Simulation summary

According to a mean-field microkinetic model on optB88-vdW//rev-vdW-DF2 (worse than guessing on published processes), thermal ALD of TiN on N/Ti-terminated TiN(100) from Ti(N(CH3)2)3Cp, then H2, then NH3 (doses: 10 Pa for 2 s then 100 Pa for 10 s then 100 Pa for 10 s, with 5 s purges) (remark: this model missed its lab check; the model lacks some of a nitride's states, so a lack of growth may be false; growth from the precursor alone may be false; the model has no sink for the precursor's carbon, so any that stays limits growth; no growth of TiN; that may be false, as this functional puts deposition too far uphill) has a net N growth per cycle at 100 °C of 0.00 atoms/nm², a net Ti growth per cycle at 100 °C of 0.00 atoms/nm², a net N growth per cycle at 200 °C of 0.00 atoms/nm² and a net Ti growth per cycle at 200 °C of 0.00 atoms/nm².